DFT results

Ca3AsP2(10-10) surface (P-62m) by the study of adsorption in HSE06+D4 (starting from r2SCAN+rVV10's structures) => HSE06-D4 E_ad of S -1.59 eV
CaCu2Ga2(112) surface (I4/mmm) by the study of adsorption in HSE06+D4 (starting from r2SCAN's structures) => HSE06-D4 E_ad of S -1.80 eV
LiCu3(112) surface (I4/mmm) by the study of adsorption in HSE06+D4 (starting from r2SCAN's structures) => HSE06-D4 E_ad of S -1.92 eV
ZrCu4Ag (F-43m), (111) surface by the study of adsorption in HSE06+D4 (starting from r2SCAN's structures) => HSE06-D4 E_ad of S -3.03 eV
SrPdIn(010) surface (Pnma) by the study of adsorption in HSE06+D4 (starting from r2SCAN's structures) => HSE06-D4 E_ad of S -2.222 eV